First-principles data

Formula	Space group	System	Method	Remark	Result
Sc₃InAl₄N₈	Pm	neutral V(Al) (site 3 of 4), 48-atom cell	LDA	-	M_tot per cell 3 Bohr magnetons; largest local magnetic moment (spin contribution) 0.689 Bohr magnetons
strontium tungstate	C2/c	Cd(W), 1 in 4	r2SCAN+rVV10	-	M_tot per cell 4 Bohr magnetons; largest local magnetic moment (spin contribution) 0.839 Bohr magnetons
Ba5Nb4O15	P-3m1	Ca substituting for Nb (3-fold site), 1 in 4	r2SCAN	-	M_tot per cell 3 Bohr magnetons; largest local magnetic moment (spin contribution) 0.957 Bohr magnetons
ZrTiO4	I41md	neutral Zr vacancy, 36-atom cell	MS2	-	M_tot per cell 3.988 Bohr magnetons; largest local magnetic moment (spin contribution) 0.849 Bohr magnetons
Rb₃GaF₆	P1̄	Cd(Ga), 1 in 4	r2SCAN	-	M_tot per cell 1 Bohr magnetons; largest local magnetic moment (spin contribution) 0.202 Bohr magnetons
ordered In₀.₇₅Al₀.₂₅Sb	Amm2	neutral V(Sb) (next to 2 Al and 2 In), 32-atom cell	r2SCAN+D3(BJ)-ATM	-	M_tot per cell 1 Bohr magnetons; largest local magnetic moment (spin contribution) 0.143 Bohr magnetons
In₂Ga₃Al₃N₈	Cm	neutral V(N) (site 4 of 8), 32-atom cell	PBEsol	doubtful	M_tot per cell 0.500 Bohr magnetons; largest local magnetic moment (spin contribution) 0.021 Bohr magnetons
wadsleyite (magnesium orthosilicate)	Imma	Nb(Si), 1 in 4	r2SCAN	-	M_tot per cell 0.999 Bohr magnetons
zincblende aluminum nitride	-	Te(Al), 1 in 27	PBEsol	doubtful	M_tot per cell 0.333 Bohr magnetons; largest local magnetic moment (spin contribution) 0.026 Bohr magnetons
Hf₂TiGeO₈	P2/m	neutral V(O) (next to 1 Hf and 2 Ti), 24-atom cell	WC	doubtful: the moment doesn't fit the electron count, so bands are partly filled on this k-mesh	M_tot per cell 1.804 Bohr magnetons; largest local magnetic moment (spin contribution) 0.682 Bohr magnetons
barium titanate	Amm2	Na(Ti), 1 in 8	PBEsol	doubtful: the moment doesn't fit the electron count, so bands are partly filled on this k-mesh	M_tot per cell 1.463 Bohr magnetons; largest local magnetic moment (spin contribution) 0.197 Bohr magnetons
Ba₂CaSnSe₄	P2/m	Bi(Se) (next to 3 Ba, 1 Ca and 2 Sn), 1 in 16	r2SCAN+D3(BJ)	-	M_tot per cell 1 Bohr magnetons; largest local magnetic moment (spin contribution) 0.239 Bohr magnetons
CaCu₂O₂	I4₁/amd	Co(Cu), 12.5% Co	optB88-vdW	-	M_tot per cell 2 Bohr magnetons; largest local magnetic moment (spin contribution) 1.726 Bohr magnetons
Li2CaMgCl6	R3	Sb substituting for Mg, 1 in 4	r2SCAN	-	M_tot per cell 1 Bohr magnetons; largest local magnetic moment (spin contribution) 0.424 Bohr magnetons
CsK₂Br₃	P3̄m1	neutral V(Br) (next to 3 Cs and 3 K), 24-atom cell	LDA	doubtful: the moment doesn't fit the electron count, so bands are partly filled on this k-mesh	M_tot per cell 0.890 Bohr magnetons; largest local magnetic moment (spin contribution) 0.011 Bohr magnetons
palladium(II) chloride	-	neutral Pd(Cl) in a sheet, 36-atom cell	r2SCAN	-	M_tot per cell 1 Bohr magnetons; largest local magnetic moment (spin contribution) 0.341 Bohr magnetons
Sr₂Fe₃O₃S₂	Pbam	neutral V(O) (3-fold site), 40-atom cell	HSE03	-	M_tot per cell 46 Bohr magnetons; largest local magnetic moment (spin contribution) 3.454 Bohr magnetons
Mg2BiAsO6	Cmcm	Cl substituting for O (4-fold site), 1 in 24	SCAN+rVV10	doubtful: the moment doesn't fit the electron count, so bands are partly filled on this k-mesh	M_tot per cell 0.629 Bohr magnetons; largest local magnetic moment (spin contribution) 0.112 Bohr magnetons
RbTlCdSe₂	C2/m	As(Se) (3-fold site), 1 in 12	LDA	-	M_tot per cell 0.996 Bohr magnetons; largest local magnetic moment (spin contribution) 0.484 Bohr magnetons
wurtzite MgSe	P63mc	Sb substituting for Mg, 1 in 24	r2SCAN+D3(BJ)	-	M_tot per cell 1 Bohr magnetons; largest local magnetic moment (spin contribution) 0.399 Bohr magnetons
MnC6N6H8O2	C2/m	neutral H vacancy (site 2 of 3), 46-atom cell	LDA+U	-	M_tot per cell 9 Bohr magnetons; largest local magnetic moment (spin contribution) 4.577 Bohr magnetons
ZrSnPtS₆	P3m1	Sb(S) (site 2 of 6), 1 in 24	r2SCAN+D3(BJ)	doubtful	M_tot per cell 0.375 Bohr magnetons; largest local magnetic moment (spin contribution) 0.137 Bohr magnetons
potassium pentavanadate	P31m	N(O) (site 1 of 4), 1 in 28	r2SCAN+D3(BJ)	-	M_tot per cell 1 Bohr magnetons; largest local magnetic moment (spin contribution) 0.654 Bohr magnetons
sodium carbide	Immm	Mg(Na), 1 in 16	PBEsol	doubtful	M_tot per cell 0.105 Bohr magnetons; largest local magnetic moment (spin contribution) 0.002 Bohr magnetons